Simulation summary

formula, symmetry, system, measured, method, remark, result
LaSF, P63/mmc, "neutral F vacancy, 24-atom cell", -, WC, doubtful, total magnetization of the cell 0.408 Bohr magnetons; highest spin moment of any atom 0.095 Bohr magnetons
rhombohedral Al4C3, R-3m, -, band gap = 2.0 eV (approximate value), r²SCANh, -, theoretical largest E_g near the Fermi energy 2.260 eV; theoretical HOMO-LUMO gap 2.260 eV
monoclinic La3Y2ScTe6, "C2/m, no. 12", "Sc_Y^×, 36 atoms/cell", -, r2SCAN, -, average outward displacement of the defect's nearest neighbors -0.080 Å; largest displacement of a host atom 0.091 Å
orthorhombic Ta2Pt2SiGe, "Pmn2_1, no. 31", -, -, SevenNet-0 (machine-learned potential), -, ω_max(Γ) of the simulation cell 358.1 cm⁻¹
(110)-oriented tetragonal Fe2AgAl3 surface, "P4/mmm, no. 123", t_film = 8.1 Å, -, PBEsol, -, N(E) within ~0.2 eV of E_F 0.902 states/eV per atom; highest spin moment of any atom 1.930 Bohr magnetons
Zr6AuSn2, P31m, "neutral Au-on-Sn antisite, 27-atom cell, from the pure elements", -, PBEsol, -, formation energy E_f 1.0 eV
tetragonal CaRuCoSi2, "I-4m2, no. 119", "Co_i^×, 25 atoms/cell", -, r2SCAN, -, N(E) within ~0.4 eV of E_F 0.499 states/eV per atom
SbSeCl, -, "Br substituting for Cl in a sheet, 1 in 12", -, r²SCAN+D3(BJ), doubtful, VBM depth below vacuum 6.0 eV
Ge4SSe2Te, -, "Sb substituting for Se (site 1 of 2) in a sheet, 1 in 8", -, HSE06, -, work function Φ 4.2 eV
orthorhombic Fr3MnO4, "Imm2, no. 44", "S_O (6-fold site), 1-in-16 replacement", -, r2SCAN, -, total magnetization of the cell 8 Bohr magnetons; highest spin moment of any atom 1.560 Bohr magnetons
tetragonal AgCu5Zn4, "P4/mmm, no. 123", -, -, LDA, -, theoretical band-gap energy 0.0 eV
C15 TiCo2, -, "Hf_Co, 1-in-16 replacement", -, N12, -, N(E) within ~0.4 eV of E_F 1.454 states/eV per atom
In2Ga4PSb5, P3m1, "neutral Sb vacancy (site 5 of 5), 48-atom cell", -, LDA, doubtful, total magnetization of the cell 0.000 Bohr magnetons; highest spin moment of any atom 0.000 Bohr magnetons
orthorhombic SrSnO3, "Imma, no. 74", "Ba_Sr, x_Ba = 25%", -, r2SCAN, -, R at 589 nm 11.98 %; index of refraction at 589 nm 2.058; optical constant k at λ = 589 nm 0.000; index of refraction at 193 nm 2.380; optical constant k at λ = 193 nm 0.338
Hf2Ti2BiSb, I4mm, -, -, PBEsol, -, lowest optical phonon frequency at Γ (imaginary shown as negative) 58.57 cm⁻¹
hexagonal Ti6FeIn2, "P-62m, no. 189", "Ti_i^×, 27-atom supercell, elemental reference states", -, TM, doubtful: it includes the strain energy of another functional's geometry, formation energy E_f 2.4 eV
tetragonal BaIr2GaSn, "P4/nmm, no. 129", "Ir_Sn^×, 30-atom supercell, elemental reference states", -, r2SCAN, -, formation energy E_f 1.5 eV
orthorhombic Ni5Ge, "Cmme, no. 67", -, -, MACE-MPA-0 (machine-learned potential), -, mean atomic volume 11 Å³/atom
Pt5NiGeSi2, Amm2, "(010) surface, 11.5 Å film", -, HISS, -, work function Φ 5.1 eV
NiZnAs, F-43m, "Pd substituting for Ni, 1 in 8", -, TM, -, N(E) within ~0.4 eV of E_F 0.405 states/eV per atom
TiTa2NiSi4, Pmm2, "Hf substituting for Ti, 1 in 4", -, PBEsol+DMFT, -, maximum dynamically screened moment of a d shell in the paramagnetic state 0.182 Bohr magnetons; maximum instantaneous local moment of a d shell 1.614 Bohr magnetons
trigonal YScPd, "P31m, no. 157", -, -, OFR2, -, N(E) within ~0.4 eV of E_F 1.059 states/eV per atom
NiAgCuAl4, Pm, -, -, PBEsol, "doubtful: the k-mesh, or the interpolation on it, may be too coarse", unit-cell parameter a 4.878 Å; lattice parameter b 2.819 Å
BaPdSb2, P21/m, "neutral Ba vacancy, 32-atom cell, from the pure elements", -, optB88-vdW, -, formation energy E_f 3.6 eV
rhombohedral NbMo6, "R-3m, no. 166", -, -, MACE-MPA-0 (machine-learned potential), -, second-order elastic constant C44 139.7 GPa; ν_VRH 0.343; polycrystalline longitudinal sound velocity 6.760 km s⁻¹; polycrystalline transverse sound velocity 3.308 km s⁻¹; θ_D from the mean sound velocity 438.9 K
orthorhombic Fe3Ni2Pt4, "Imm2, no. 44", -, -, EAM (force field), -, G_Hill 51.96 GPa; Hill Young's modulus E_H 143.2 GPa; ω_max(Γ) of the simulation cell 254.2 cm⁻¹; Fe5Pt4–Ni5Pt4 mixing energy (I4/mmm endmembers as reference) -4.532 meV/atom; ν_VRH 0.378; polycrystalline longitudinal sound velocity 4.105 km s⁻¹
cubic LiZrCoGe, "F-43m, no. 216", "Ge_Li^×, 32-atom supercell, elemental reference states", -, r²SCAN+rVV10, -, formation energy E_f 3.0 eV
orthorhombic PbO, "Pnma, no. 62", "freestanding sheet, 1-layer slab", "bulk PbO (litharge (α, tetragonal), P4/nmm): band gap = 1.9 eV", r²SCAN+rVV10, -, theoretical band-gap energy 2.8 eV
(10-10)-oriented trigonal Cd6S2Se3Te surface, "P31m, no. 157", t_film = 6.4 Å, -, HSE12s, -, VBM depth below vacuum 6.3 eV
orthorhombic In2GaBAs4, "Pmm2, no. 25", "S_As (next to 2 B), 1-in-16 replacement", -, HSE06, "doubtful: the moment doesn't fit the electron count, so bands are partly filled on this k-mesh", theoretical largest E_g near the Fermi energy 0.395 eV; theoretical HOMO-LUMO gap 0.000 eV; total magnetization of the cell 0.505 Bohr magnetons; highest spin moment of any atom 0.215 Bohr magnetons
tetragonal ZrNbGe2Sb2, "P4mm, no. 99", "Nb_Zr^×, 24-atom supercell, elemental reference states", -, HSE06, doubtful: it includes the strain energy of another functional's geometry, formation energy E_f 0.9 eV
LaTiPt2Zn, I-4m2, -, -, r2SCAN, -, N(E) within ~0.2 eV of E_F 1.012 states/eV per atom